Computed values

| compound | space group | system | functional | remark | result |
|---|---|---|---|---|---|
| Fe2Pd4Se3S | Cm | - | r²SCAN | doubtful: it includes the strain energy of another functional's geometry | excess enthalpy over a mechanical mixture of Ibam FePd2Se2 and Ibam FePd2S2 18.19 meV atom⁻¹ |
| ordered In0.2Al0.8N | Imm2 | neutral missing indium atom, 50-atom cell | DD-r²SCANH | - | theoretical energy of the lowest unoccupied state relative to the highest occupied state 2.144 eV; total magnetic moment per cell 3 Bohr magnetons; largest atomic spin magnetic moment 0.666 Bohr magnetons |
| In2GaTe2Se | I4mm | neutral missing tellurium atom (next to 4 Ga and 2 In), 30-atom cell, from the pure elements | LDA | doubtful: it includes the strain energy of another functional's geometry | E_f 1.28 eV |
| TaCuZn2 | - | thin film exposing the (110) face, about 8 Å thick, with Ni for the outermost Cu | PBEsol+DMFT | - | largest persistent d-electron local moment in the paramagnet 0.074 Bohr magnetons; largest instantaneous d-shell magnetic moment 0.906 Bohr magnetons; quasi-particle mass in units of the bare band mass 1.082 |
| MgCd4S3Se2 | R3m | - | r²SCAN+D3(BJ) | - | theoretical minimum direct band gap 1.308 eV |
| BaPbHgO2Br2 | Cm | - | MACE-MPA-0+D3(BJ) (machine-learned potential) | - | average volume per atom 25.2 Å³ per atom |
| CsRbIn2O2 | Cm | - | r²SCAN | - | CBM effective mass 0.46 m_0 |
| BaCa3Pd(10-10) slab | P6_3/mmc | 21.1 Å film | r²SCAN+SOC | doubtful | DOS within ~0.2 eV of EF 0.909 states/eV per atom |